Calculated properties

crystal; symmetry; method; result; measured
GaCl2; Pnna; r²SCAN; "density 2.81 g/cc; energy relative to the most stable decomposition products 14 meV per atom; cohesive energy of the solid 2.97 eV/atom"; density = 2.74 g/cm³ (orthorhombic, 298 K)
ThSe; Fm-3m; r2SCAN+rVV10; "density 9.95 g/cc; cohesive energy of the solid 6.31 eV/atom; electronic DOS g(E_F) 0.71 per eV per atom"; density = 10.16 g/cm³ (NaCl type, X-ray density, X-ray diffraction)
Ti2Cd3; P-3m1; r2SCAN+rVV10; "density 7.46 g/cc; cohesive energy of the solid 2.74 eV/atom; electronic DOS g(E_F) 0.51 per eV per atom"; -
Pd5GaP; P4/mmm; r²SCAN; "density 10.17 g/cc; energy relative to the most stable decomposition products -18 meV per atom; cohesive energy of the solid 4.40 eV/atom; electronic DOS g(E_F) 0.12 per eV per atom"; -
DyNi2B2; C2/c; r²SCAN; "density 8.38 g/cc; energy relative to the most stable decomposition products -30 meV per atom; electronic DOS g(E_F) 0.45 per eV per atom"; -
KCaSb; P4/nmm; r2SCAN+rVV10; "density 2.90 g/cc; energy relative to the most stable decomposition products 12 meV per atom; cohesive energy of the solid 2.95 eV/atom"; -
AcAuSb; P6_3/mmc; r²SCAN; "density 10.30 g/cc; energy relative to the most stable decomposition products 27 meV per atom; cohesive energy of the solid 4.25 eV/atom; electronic DOS g(E_F) 0.05 per eV per atom"; -
K2PbP4O12; I-4; r²SCAN; "density 3.53 g/cc; energy relative to the most stable decomposition products -10 meV per atom; cohesive energy of the solid 5.08 eV/atom"; density = 3.524 g/cm³ (tetragonal, X-ray diffraction)
ScAlO3; R3m; r²SCAN; "density 3.84 g/cc; energy relative to the most stable decomposition products 49 meV per atom; cohesive energy of the solid 6.76 eV/atom"; ScAlO3 (perovskite, Pnma): density = 4.28 g/cm³
NaHgPO4; Cmcm; r²SCAN; "density 5.95 g/cc; energy relative to the most stable decomposition products -29 meV per atom; cohesive energy of the solid 4.22 eV/atom"; -
SmTcIrP2; P4/nmm; DFT-LDA; "density 10.47 g/cc; electronic DOS g(E_F) 0.53 per eV per atom"; -
Pd3HgH; Pm-3m; r2SCAN+rVV10; "density 13.14 g/cc; energy relative to the most stable decomposition products -45 meV per atom; cohesive energy of the solid 3.50 eV/atom; electronic DOS g(E_F) 0.60 per eV per atom"; -
Ra2Ca(O2)3; C2/c; r2SCAN+rVV10; "density 6.80 g/cc; energy relative to the most stable decomposition products 57 meV per atom; cohesive energy of the solid 4.57 eV/atom"; -
La3InCl3; Pm-3m; r2SCAN+rVV10; "density 4.69 g/cc; energy relative to the most stable decomposition products 77 meV per atom; cohesive energy of the solid 4.54 eV/atom; electronic DOS g(E_F) 0.25 per eV per atom"; -
K3W2Co4As6; Immm; r²SCAN; "density 6.23 g/cc; energy relative to the most stable decomposition products 29 meV per atom; cohesive energy of the solid 3.96 eV/atom; electronic DOS g(E_F) 0.31 per eV per atom"; -
Ba3CaPo2S3; P6_3/mcm; r²SCAN; "density 5.36 g/cc; energy relative to the most stable decomposition products 89 meV per atom; cohesive energy of the solid 4.34 eV/atom; electronic DOS g(E_F) 0.29 per eV per atom"; -
Td-TaIrTe4; -; optB86b-vdW; "density 9.29 g/cc; electronic DOS g(E_F) 0.17 per eV per atom"; -
PbMgGe2Cl14; P-31c; vdW-DF-cx; "density 2.62 g/cc; energy relative to the most stable decomposition products 35 meV per atom"; -
Tl3TaS4; I-43m; r2SCAN+rVV10; "density 6.84 g/cc; cohesive energy of the solid 4.25 eV/atom"; -
CuSe2; Pnnm; r²SCAN; "density 6.27 g/cc; cohesive energy of the solid 3.12 eV/atom; electronic DOS g(E_F) 0.47 per eV per atom"; -
Be; P6_3/mmc; r²SCAN; "density 1.89 g/cc; energy relative to the most stable decomposition products -1 meV per atom; cohesive energy of the solid 3.80 eV/atom; electronic DOS g(E_F) 0.06 per eV per atom"; density = 1.85 g/cm³ (HCP, 298 K), cohesive energy = 3.36 eV per atom (sublimation energy)
Ru2Os2Ir3; P-3m1; r²SCAN; "density 19.71 g/cc; energy relative to the most stable decomposition products 13 meV per atom; cohesive energy of the solid 7.19 eV/atom; electronic DOS g(E_F) 0.75 per eV per atom"; -
La2Rh2In; P4/mbm; r²SCAN; "density 8.50 g/cc; energy relative to the most stable decomposition products 37 meV per atom; cohesive energy of the solid 5.01 eV/atom; electronic DOS g(E_F) 0.56 per eV per atom"; -
IrSi2; P4/mmm; r²SCAN; "density 9.14 g/cc; energy relative to the most stable decomposition products 443 meV per atom; cohesive energy of the solid 5.63 eV/atom; electronic DOS g(E_F) 0.40 per eV per atom"; -